Computed values

* LaN₃Sr (C2/m): r2SCAN meta-GGA magnetization M 0.07 μB per atom
* LuAgSi2O6 (C2/c): HSE06 hybrid DFT magnetization M 0.00 μB per atom
* B₂BeO₄ (Cc): r2SCAN+U magnetization M 0.00 μB per atom
* Si₂TiZr₂ (P4/mbm): r2SCAN meta-GGA magnetization M 0.00 μB per atom
* Li₂Se₄Si₂Te₂Zn (P1): r2SCAN meta-GGA magnetization M 0.00 μB per atom
* silver copper selenide (C2/m): r2SCAN meta-GGA magnetization M 0.00 μB per atom
* CaMgSnS4 (Pnma): r2SCAN+rVV10 magnetization M 0.00 μB per atom
* FO₄Y₃ (C2/m): r2SCAN meta-GGA magnetization M 0.00 μB per atom